Simulation summary

MgGeO2 (space group P4mm), at 1.5 GPa by PBE → hole conductivity effective mass (directional harmonic mean) 1.125 mₑ
MgCd2ZnO4 (space group Amm2) by MACE-MPA-0 (machine-learned potential) → ΔEf -1.63 eV/atom
HfNbN2 (space group C2/m), +2.4% uniaxial strain along [100] by PBE → mean atomic volume 11.4 Å³/atom
cubic tripotassium antimonide, at 4 GPa by PBE+D3 → calculated direct band gap 1.780 eV [experiment: K3Sb (cubic, Fm-3m): band gap = 1.4 eV (p-type)]